| Compound | Space group | Case | Method | Work function φ [eV] |
|---|---|---|---|---|
| LiPt2Al intermetallic | I4/mmm | (112) facet | r2SCAN+rVV10 | 4.51 |
| zirconium sulfide ZrS | C2/m | (101) facet | r2SCAN meta-GGA | 3.60 |
| Zr2W3Re intermetallic | R-3m | (10-17) facet | DFT-LDA | 4.12 |
| MgHgAl | P-3m1 | (0001) surface | r2SCAN meta-GGA | 4.25 |
| chromium boride Cr5B4 | P42/mmc | (112) facet, NM calculation | DFT (PBEsol) | 5.15 |
| rhodium iridium sulfide Rh2IrS4 | C2/m | (201) facet | r2SCAN+rVV10 | 5.30 |
| sodium copper sulfide NaCuS2 | C2/m | (20-3) facet | r2SCAN meta-GGA | 5.19 |
| Au4Zn intermetallic | C2/m | (11-1) facet | r2SCAN meta-GGA | 4.88 |